Computed values

1. Pb2GaNbO6 [P4/mmm]: GGA-PBEsol (remark: doubtful) electron band mass 0.41 m_e
2. In$_2$Mg$_2$S$_2$Se$_3$ [No. 164]: MGGAC electron band mass 0.23 m_e
3. HfZn$_3$Mg$_3$O$_8$ [No. 12]: r²SCAN electron band mass 0.29 m_e
4. Sn$_3$CdZnO$_8$ [No. 8]: r2SCAN+D3(BJ) electron band mass 0.25 m_e
5. MgCa$_2$PAs [No. 36]: LDA electron band mass 0.34 m_e
6. NaICl$_2$ [No. 194]: r2SCAN+SOC electron band mass 0.64 m_e
7. Ba3PCl3 [Pm-3m]: GGA-PBEsol electron band mass 0.39 m_e
8. AuSbO$_4$ [No. 15]: HLE16 (remark: doubtful) electron band mass 3.64 m_e
9. YLuPBiO8 [I-4m2]: r²SCAN electron band mass 0.64 m_e
10. P$_8$SeS$_3$ [No. 8]: vdW-DF3-opt2 electron band mass 0.36 m_e
11. LiC$_2$N$_3$ [No. 63]: r2SCAN+D3(BJ) electron band mass 1.03 m_e
12. GaKS$_2$ [No. 140]: GGA-PBEsol electron band mass 0.41 m_e
13. Au$_3$Na$_2$KC$_6$ [No. 12]: GGA-PBEsol electron band mass 0.31 m_e
14. MgK$_2$GeSe$_3$S [No. 8]: r²SCAN electron band mass 0.62 m_e
15. Pb2SBr2 [R-3m]: GLLB-SC electron band mass 0.36 m_e
16. CaCs$_2$O$_2$ [No. 164]: GGA-PBEsol electron band mass 0.44 m_e
17. Ga$_3$ScO$_6$ [No. 187]: GGA-PBEsol electron band mass 0.24 m_e
18. SnAg$_2$GeBr$_6$ [No. 146]: r²SCAN electron band mass 0.89 m_e
19. BiSeI [No. 12]: HSE06+D3(BJ) electron band mass 0.21 m_e
20. InTlSe$_2$O$_6$F$_2$ [No. 6]: N12 electron band mass 0.64 m_e
21. Cd$_3$ZnSTe$_3$ [No. 8]: HSE electron band mass 0.12 m_e
22. Ca$_3$BBiO$_3$ [No. 194]: AM05 electron band mass 0.20 m_e
23. Cs$_2$NaKSe$_2$ [No. 99]: LDA electron band mass 0.34 m_e
24. SrAg$_2$GeCl$_6$ [No. 146]: GGA-PBEsol electron band mass 1.01 m_e
25. ScRbC$_2$S$_5$O [No. 1]: mBEEF (remark: doubtful) electron band mass 1.48 m_e
26. Ca2CdZn3Te6 [P3m1]: HSE electron band mass 0.16 m_e
27. RbSnInCl6 [P312]: HISS electron band mass 1.02 m_e
28. Mg3Hf3Ir3In2Ga [Imm2]: r²SCAN (remark: doubtful) electron band mass 1.06 m_e
29. KScCdF6 [P312]: r²SCAN electron band mass 0.71 m_e
30. ZnGa4P4S [R3m]: r²SCAN electron band mass 0.33 m_e
31. ScGaMgSe2Te2 [C2]: LMBJ electron band mass 0.67 m_e
32. Cd$_3$PbSe$_4$ [No. 8]: LDA electron band mass 0.27 m_e